Simulation summary

formula	system	functional	remark	result
InGaZnO4 (amorphous)	O atom (neighbours Zn at 1.90 Å (which has 5 O), In at 2.04 Å (5 O), In at 2.19 Å (6 O)), defect-free, quenched sample 2, 1 eV broadening, energy scale calibrated to ZnO's measured peak	r²SCAN with half a core hole	not checked against measurements; a learned potential made the glass	peak cross-section of the O K-edge absorption (1st of 3 peaks) 1.06 Mb; peak cross-section of the O K-edge absorption (2nd of 3 peaks) 0.67 Mb; peak cross-section of the O K-edge absorption (3rd of 3 peaks) 0.83 Mb
amorphous In-Ga oxide (In:Ga = 1:1)	mean spectrum of 8 random O atoms, defect-free, quenched sample 1, 1 eV broadening, energy scale calibrated to ZnO's measured peak	LAK with a full core hole on r²SCAN geometries	not checked against measurements; a learned potential made the glass	peak cross-section of the O K-edge absorption (1st of 2 peaks) 0.89 Mb; peak cross-section of the O K-edge absorption (2nd of 2 peaks) 0.67 Mb
amorphous multicomponent oxide with In, Ga and Zn cations in a mole ratio of 3:1:2	O atom (neighbours Zn at 1.89 Å (which has 4 O), In at 2.06 Å (5 O), In at 2.14 Å (5 O), In at 2.52 Å (6 O); 3.4 Å from the defect) at an O vacancy (charge 0; the missing O was bonded to 2 In, 1 Ga and 1 Zn; nearest metals In at 1.5 Å, In at 1.7 Å, Ga at 2.3 Å, Zn at 2.9 Å and Ga at 3.4 Å), 1 eV broadening, energy scale calibrated to ZnO's measured peak	r²SCAN with a full core hole	not checked against measurements; a learned potential made the glass; includes a lasting rearrangement of the glass	peak cross-section of the O K-edge absorption (1st of 4 peaks) 0.91 Mb; peak cross-section of the O K-edge absorption (2nd of 4 peaks) 0.77 Mb; peak cross-section of the O K-edge absorption (3rd of 4 peaks) 0.59 Mb; peak cross-section of the O K-edge absorption (4th of 4 peaks) 0.49 Mb
amorphous In-Zn oxide (In:Zn = 1:1)	O atom (neighbours In at 2.02 Å (which has 5 O), In at 2.06 Å (6 O), In at 2.16 Å (5 O)), defect-free, quenched sample 1, 1 eV broadening, energy scale calibrated to ZnO's measured peak	LAK with a full core hole on r²SCAN geometries	not checked against measurements; a learned potential made the glass	peak cross-section of the O K-edge absorption (1st of 3 peaks) 0.97 Mb; peak cross-section of the O K-edge absorption (2nd of 3 peaks) 0.70 Mb; peak cross-section of the O K-edge absorption (3rd of 3 peaks) 0.32 Mb
amorphous In-Ga-Zn oxide (In:Ga:Zn = 2:1:1)	O atom (neighbours Ga at 1.81 Å (which has 4 O), Zn at 1.93 Å (4 O), Zn at 1.98 Å (4 O)), defect-free, quenched sample 3, 1 eV broadening, energy scale calibrated to ZnO's measured peak	r²SCAN with a full core hole	not checked against measurements; a learned potential made the glass	peak cross-section of the O K-edge absorption (1st of 3 peaks) 1.09 Mb; peak cross-section of the O K-edge absorption (2nd of 3 peaks) 0.58 Mb; peak cross-section of the O K-edge absorption (3rd of 3 peaks) 0.39 Mb
amorphous multicomponent oxide with In, Ga and Zn cations in a mole ratio of 5:1:6	O atom (of a hydroxyl; neighbours In at 2.10 Å (which has 4 O), In at 2.26 Å (6 O); H at 0.979 Å; 0.98 Å from the defect) at interstitial H (charge +1; as a hydroxyl; nearest metals Zn at 2.5 Å, Zn at 2.6 Å, In at 2.6 Å, In at 2.6 Å and In at 2.8 Å), 1 eV broadening, energy scale calibrated to ZnO's measured peak	r²SCAN with a full core hole	not checked against measurements; a learned potential made the glass	peak cross-section of the O K-edge absorption (1st of 2 peaks) 1.32 Mb; peak cross-section of the O K-edge absorption (2nd of 2 peaks) 0.44 Mb
amorphous multicomponent oxide with In, Ga and Zn cations in a mole ratio of 4:1:1	O atom (neighbours Zn at 1.92 Å (which has 4 O), In at 2.16 Å (6 O), In at 2.17 Å (6 O), In at 2.24 Å (5 O)), defect-free, quenched sample 4, 1 eV broadening, energy scale calibrated to ZnO's measured peak	r²SCAN with a full core hole	not checked against measurements; a learned potential made the glass	peak cross-section of the O K-edge absorption (1st of 3 peaks) 1.01 Mb; peak cross-section of the O K-edge absorption (2nd of 3 peaks) 0.90 Mb; peak cross-section of the O K-edge absorption (3rd of 3 peaks) 0.89 Mb
amorphous In-Zn oxide (In:Zn = 1:3)	O atom (neighbours Zn at 1.94 Å (which has 4 O), Zn at 1.99 Å (4 O), Zn at 2.00 Å (4 O), Zn at 2.22 Å (5 O)), defect-free, quenched sample 2, 1 eV broadening, energy scale calibrated to ZnO's measured peak	r²SCAN with a full core hole	not checked against measurements; a learned potential made the glass	peak cross-section of the O K-edge absorption (1st of 3 peaks) 1.07 Mb; peak cross-section of the O K-edge absorption (2nd of 3 peaks) 0.41 Mb; peak cross-section of the O K-edge absorption (3rd of 3 peaks) 0.46 Mb